DFT results

crystal & space group & case & functional & substitution energy [eV] \\
\hline
fluorite calcium fluoride & - & lead at the calcium position, 1 in 16 & PET-OMat-S+D3(BJ) (machine-learned potential) & 4.99 \\
Cr3Si (trichromium silicide) & Pm-3n & yttrium at the chromium position, 1 in 24 & mBEEF & 3.89 \\